1. GaAlN2 in R3m, +1% biaxial strain in the (0001) plane: DFT-LDA electron effective mass 0.23 electron masses
2. HfZr3O8 in Pmmm: GGA-PBEsol (remark: doubtful: it includes the strain energy of another functional's geometry) formation energy -3.51 eV per atom
3. CuScO2 in P63/mmc, on the lattice of CuInO2: GGA-PBEsol mean distance to the nearest neighbour 1.933 Å, mean distance from the Sc site to its 6 nearest neighbours 2.162 Å
4. ordered InAs0.75Sb0.25 in #38, -3% biaxial strain in the (001) plane: GGA-PBEsol lattice constant a 4.253 Å, lattice constant b 8.514 Å, lattice constant c 12.80 Å, density 5.773 g/cm³, mean distance to the nearest neighbour 2.638 Å, shortest distance from As to its first shell of neighbours 2.604 Å